Simulation summary

crystal, symmetry, case, functional, remark, result
hydroxylated (-111) face of monoclinic-phase ZrO2 bearing 4.5 bridging OH groups per square nanometer, -, "surface O atom (bonded to 3 Zr, and to Zn of the adsorbate; 1.2 Å below the adsorbate-free surface's top heavy atom) beside intact adsorbed ZnEt2, adsorbed at a surface density of 0.75 × 10¹⁴ per cm²", HSE06 ΔSCF on r2SCAN+rVV10 geometries, "its lab check passed, but had no case like this; a bond of the surface opens", "O 1s BE (vs. E_vac of the adsorbate-free surface, one-point calibration to experiment) 534.37 eV; O 1s binding energy shift relative to the substrate peak -0.27 eV"
HfZrO4, Pc, "vacancy of O next to a vacancy of Zr, on the O site with 2 Hf + 2 Zr neighbours at a mean 2.19 Å, net spin 0 μB at charge +2 and 1 μB at charge +1, in a metastable form at charge +1", DD-r2SCAN, a lower electronic state was found; one vibration describes it poorly; such values missed their lab check, "SHR in charge state +2, from the geometry of charge state +1 32; effective harmonic phonon energy of the q = +2 potential energy curve in the +2/+1 configuration coordinate diagram 80 meV; SHR in charge state +1, from the geometry of charge state +2 130; effective harmonic phonon energy of the q = +1 potential energy curve in the +2/+1 configuration coordinate diagram 31 meV"
SiH2Cl2 adsorbate on the silicon-terminated (111) face of NiSi2 already covered by 15.6 additional silicon atoms per square nanometer, -, supercell area of 1.15 nm², optB88-vdW//rev-vdW-DF2, the same calculation in rev-vdW-DF2 missed its lab check on clean surfaces, "ΔE_ads (negative for stable adsorption) -0.40 eV; E_ads − E_ads(clean surface), positive if weaker 0.05 eV"
m-hafnium oxide, -, "Mg_Hf-S_O complex, charge +1, spin 1/2, on the O site with 3 Hf at a mean 2.08 Å, about C1 symmetry, nucleus: Hf with 7 O at 2.02 to 2.25 Å and 1 S at 3.15 Å, 3.15 Å from the atom with the most spin", DD-PBE0 on HSE06 geometries, this charge is never the stable one, net spin within the atom's Voronoi cell 0.003 electrons
4H-silicon carbide, -, "C_Si-F_C complex, occupying the hexagonal Si and quasi-cubic (k) C sites, and after gaining an electron the hexagonal C and hexagonal Si sites, net magnetization 1 μB in charge state -2 and 0 μB in charge state -3, metastable in charge state -3", HISS, one charge is never the lowest (negative U); such values missed their lab check, "E_rel (q = -2, from the q = -3 geometry) 0.57 eV; SHR in charge state -2, from the geometry of charge state -3 12; effective harmonic phonon energy of the q = -2 potential energy curve in the -2/-3 configuration coordinate diagram 43 meV; E_rel (q = -3, from the q = -2 geometry) 0.56 eV; SHR in charge state -3, from the geometry of charge state -2 12; effective harmonic phonon energy of the q = -3 potential energy curve in the -2/-3 configuration coordinate diagram 40 meV"
CH3OH* → CH3O* + H* step on the (10-15) facet of Ru precovered with 2.2 TMM per nm², -, "1.35 nm² cell, tmm: trimethylenemethane", harmonic transition-state theory on r2SCAN+rVV10//rev-vdW-DF2, "the same calculation in rev-vdW-DF2 missed its lab check on clean surfaces' barriers; the layer rearranges into a lower form than its reference; the layer has a lower arrangement that the search missed; counts from the reactant's rearranged layer; the top may be too high, as its layer is in a higher form than the reactant's; the search may have missed a lower arrangement of the layer", base-10 logarithm of the forward reaction rate constant in s⁻¹ at 200 °C 8.7; base-10 logarithm of the forward reaction rate constant in s⁻¹ at 300 °C 9.4; base-10 logarithm of the forward reaction rate constant in s⁻¹ at 400 °C 9.9; log10 of the backward rate constant in site⁻¹ s⁻¹ at 300 °C and unit coverages 0.3
cubic boron arsenide, -, "point defect Mn_B, total magnetic moment 4 μB for q = 0 and 5 μB for q = -1", hybrid DFT (HSE06), such values missed their lab check, full width at half maximum of the emission band at 0 K for electron capture at charge 0 0.11 eV; free-to-bound emission linewidth at 0 K (hole capture in charge state -1) 0.10 eV
organosilicate glass (SiCOH) with CH3/Si = 1/3 (Si30C10O55H30 model), -, "reaction Si-O + CH3OH → Si-OCH3 + H-O of one molecule with one Si-O bond, arithmetic mean across 3 typical bonds", r2SCAN on r2SCAN+rVV10 geometries, "barely checked against measurements; the glass is a bond-switching model; probably about 0.2 eV too low, to judge by coupled cluster on molecules", ΔE‡ (relative to the separated gas molecule and glass) 1.78 eV; transition-state energy above the molecule's lowest state beside the bond 1.77 eV
SiO2 on biaxially strained Si0.75Ge0.25(110) (in-plane lattice constant of Si), -, "Si dangling bond (backed by three Si, a centre of the Pb family) near the interface, 0.7 Å into the Si0.75Ge0.25 from interface 2, total charge 0, reaction: Si• + HF → Si-F + H", HISS, "one path at one site in one model; the released atom ends up bonded, not free; not checked against measurements", "initial-state energy relative to the isolated neutral dangling bond and gas-phase HF 0.41 eV; transition-state energy, ETS, with the bare neutral dangling bond and HF in the gas phase as the energy zero 1.57 eV; ΔEFS vs. DB⁰ + HF(g) 0.29 eV"
the reaction CH3C(C)O* → CH3CC* + O* on Si-terminated MnP-type RhSi(011) (axes b < a < c) precovered with 15.2 Si per nm², -, 1.58 nm² cell, rev-vdW-DF2, "this method missed its lab check on clean surfaces' barriers; the barrier may be too high, as the path starts above the reactants' lowest state; the surface itself rearranges; the clean surface was searched harder than the layer", "change in apparent activation energy relative to the clean surface, both measured from the gas phase -0.67 eV"
reaction 5 TiCpCl3(g) + 3 SiCl4(g) + 16 H2(g) → Ti5Si3(s) + 5 CpH(g) + 27 HCl(g), -, -, optB88-vdW//rev-vdW-DF2, "this method missed its lab check, putting depositions too far uphill", "ZPE-uncorrected reaction energy (electronic energies only) 28.86 eV; Gibbs reaction energy at 200 °C, all gases at 1 bar each 22.76 eV; Gibbs reaction energy at 300 °C, all gases at 1 bar each 21.45 eV; Gibbs reaction energy at 400 °C, all gases at 1 bar each 20.18 eV"
wurtzite aluminum nitride, -, "Hf_Al-H_i complex, charge -1, C1 symmetry, local vibrational mode: the 2nd highest of 3", DFT (r2SCAN), -, H→D isotope shift of the defect's harmonic vibrational frequency -417.4 cm⁻¹; harmonic H/D frequency ratio with the defect's H replaced by D 1.385
"hydroxylated α-Al2O3(0001), with 15.3 bridging OH per nm²", -, "reaction O-H* + O-Al(NMe2)2* → (O)2Al(NMe2)* + HNMe2 (later ligand exchange; following O-H* + Al(NMe2)3 → O-Al(NMe2)2* + HNMe2; the grafted Al is bonded to one O and one OH of the surface), 1.37 nm² cell", r2SCAN+rVV10, -, "calculated thin-slab band gap with surface states for the starting surface 3.70 eV; calculated band gap of the thin slab at the transition state (surface states included) 3.81 eV; calculated band gap of the thin slab after the reaction step (surface states included, any gas-phase product removed) 3.79 eV"
diamond cubic silicon, "Fd-3m, cubic", "C_Si-Cr_i complex, μ_tot(q = +1) = 5 μB, μ_tot(q = 0) = 4 μB, q = +1 in a metastable atomic configuration", DFT (r2SCAN), "the pair isn't bound at some charges; the carrier changes its orbital on the way; such barriers missed their lab check, and real ones can be far lower", classical hole capture barrier at charge 0 from the configuration coordinate diagram 0.07 eV
InGaZnO4:B (R3m) at a doping concentration of 7.7×10²⁰ cm⁻³ (6.25% of In replaced), -, "Ga and Zn in different layers, q = 0 dopant with periodic images, r2SCAN lattice of the undoped host, site point group 3m, no SOC", LAK on r2SCAN geometries, "not checked against measurements; another form is close in energy, and other methods may prefer it", energy separation of filled and empty bands in the doped crystal at the calculated k-points 1.943 eV
N3≡Si• dangling bond near the Si3N4/GaN(1-100) interface, -, at a depth of 5.0 Å in amorphous Si3N4 from interface 2, hybrid DFT (HSE06), one site in one model; one charge is only metastable; this method missed its lab check, "thermodynamic charge transition level ε(+1/0) referenced to the GaN valence band maximum 3.59 eV; Ec − E(+1/0), GaN -0.38 eV; (+1/0) charge transition level above the VBM of amorphous Si3N4 2.67 eV; Ec − E(+1/0), amorphous Si3N4 1.77 eV; thermodynamic charge transition level ε(+1/-1) referenced to the GaN valence band maximum 3.50 eV; Ec − E(+1/-1), GaN -0.29 eV"
isolated Ir atom dissolved in low-density a-SiO2, -, "total cell charge -1, mean over cells of the lowest-energy site", DFT (r2SCAN), the glass is a bond-switching model, q_Bader(Ir) -0.78 e; net spin moment 0.0 Bohr magnetons
"AlEt3 adsorbed on GaN(0001), with NH2 on three in four of the top Ga atoms and NH3 on the rest", -, "undissociated, 0.95 molecules/nm²", RPBE-D3//r2SCAN+rVV10, "not checked against measurements; the slab has an unscreened polarization field; counts from the monomer, though the vapour can be largely dimers", binding energy to the surface (negative if bound) -1.07 eV
NiAl (nickel monoaluminide), "Pm-3m, cubic", "Pd randomly substituted for Ni, c = 25.0/100 per lattice site, or 50% relative to Ni sites only, static ions, directional average", LDA + Kubo-Greenwood on PBEsol geometries, -, ρ0 3.5 μΩ cm; specific residual resistivity of the defects ρ0/c 0.14 μΩ cm per % of sites
initially bare Si0.5Ge0.5(100)-p(2×2) with buckled dimers after adsorption of 6.5 F per nm², -, "removal of one surface atom as SiF4(g), 1.23 nm² supercell", rev-vdW-DF2//r2SCAN+rVV10, "not checked against measurements; a rebuilt layer, which a real surface needn't reach; an upper bound; one random arrangement of the alloy", "removal energy at the easiest site found, with any ligands taken from the surface 1.69 eV"
amorphous SiO2 slab bearing 4.1 OH per square nanometer of surface, -, "band of the Si-O stretch of OH bonded to Si (mixed with the Si-O stretch of O bonded to Hf and Si; the higher in wavenumber of 2 such; one mode per cell) at the reacting site after the step O-H* + O-HfCl3* → (O)2HfCl2* + HCl (earlier: HfCl4 binds at O-H and loses Cl as HCl), 1.5 nm² surface cell", r2SCAN+rVV10, "such values missed their lab check in r2SCAN+rVV10; one small patch, and a learned potential made the glass; the product may have lower forms", harmonic frequency 1024 cm⁻¹
reaction SiH3Cl* → SiH2Cl* + H* on Si-terminated PtSi(011) (axes b < a < c) precovered with 3.8 CH3 per nm², -, supercell area of 1.58 nm², optB88-vdW//rev-vdW-DF2, the same calculation in rev-vdW-DF2 missed its lab check on clean surfaces' barriers; any barrier to entering the layer is left out, transition-state energy relative to the gas-phase reactant -0.15 eV
"O-site vacancy in amorphous quaternary In–Ga–Zn–O, In:Ga:Zn = 1:3:6", -, "32 potential electron traps sampled, Fermi level at the conduction band bottom", HISS, a learned potential made the glass; not checked against measurements, fraction of sites where charge state +2 has the lowest formation energy 22 %
"initially bare Rh(100), after adsorbing 0.9 F per nm²", -, 1.15 nm² cell, r2SCAN+rVV10, its electronic state is in doubt, "mean QTAIM (Bader) atomic charge in the starting surface, surface Rh subsequently bonded to 1 added F -0.04 e; mean QTAIM (Bader) atomic charge of surface Rh in the modified surface, 1 added F attached 0.21 e; average backbond length to Rh before the modification for surface Rh bound to 1 of the added F (intact backbonds only) 2.650 angstrom; average backbond length to Rh after the modification for surface Rh bound to 1 of the added F (intact backbonds only) 2.685 angstrom"